La₈IrRuZn₆ [Cmmm, no. 65], at 3 GPa by r2SCAN → volume 24.2 Å³ per atom